compound	system	functional	remark	result
dangling bond of O3≡Si• type near the Si(001)/SiO$_2$ interface	3.1 Å into the amorphous SiO2 from interface 1, total charge 0, reaction: Si• + H2 → Si-H + H	r2SCAN+rVV10	one path at one site in one model; an end point may not be fully relaxed; the same calculation in HSE06 missed its lab check	energy of the reaction-path starting point relative to the neutral dangling bond and H$_2$ at infinite separation -0.12 eV; transition-state energy relative to the isolated neutral dangling bond and gas-phase H$_2$ 0.34 eV; ΔE$_{rxn}$ (separated reactants → separated products) 0.36 eV
a C dangling bond (backed by three C, a C on a Si site of the top layer) near the interface of SiO2 on the polar faces of 4H-SiC (model 4)	0.9 Å into the 4H-SiC from interface 1, the Si face, (0001), of 4H-SiC against SiO2, total charge 0, reaction: C• + H2 → C-H + H	RPBE	one path at one site in one model; the same calculation in HSE06 missed its lab check	energy of the reaction-path starting point relative to the neutral dangling bond and H$_2$ at infinite separation 0.45 eV; transition-state energy relative to the isolated neutral dangling bond and gas-phase H$_2$ 1.05 eV; final-state energy, E$_{FS}$, with the bare neutral dangling bond and H$_2$ in the gas phase as the energy zero 0.98 eV; ΔE$_{rxn}$ (separated reactants → separated products) 0.70 eV
N(Si)2 dangling-bond defect near the interfaces of Si$_3$N$_4$ with the polar faces of Al$_{0.25}$Ga$_{0.75}$N	4.8 Å into the amorphous Si3N4 from interface 2, the N face, (000-1), of Al0.25Ga0.75N against Si3N4, total charge 0, reaction: N• + H2 → N-H + H	LC-ωPBE	one path at one site in one model; not checked against measurements	energy of the reaction-path starting point relative to the neutral dangling bond and H$_2$ at infinite separation 0.43 eV; transition-state energy relative to the isolated neutral dangling bond and gas-phase H$_2$ 0.60 eV; final-state energy, E$_{FS}$, with the bare neutral dangling bond and H$_2$ in the gas phase as the energy zero -0.10 eV; ΔE$_{rxn}$ (separated reactants → separated products) -0.35 eV
near-interface N dangling bond with three Ga back bonds for Si$_3$N$_4$ on polar-oriented GaN	0.9 Å into the GaN from interface 2, the N face, (000-1), of GaN against Si3N4, total charge 0, reaction: N• + H2 → N-H + H	r2SCAN+rVV10	one path at one site in one model; the released atom ends up bonded, not free; the start is hardly a minimum; not checked against measurements	energy of the reaction-path starting point relative to the neutral dangling bond and H$_2$ at infinite separation 0.67 eV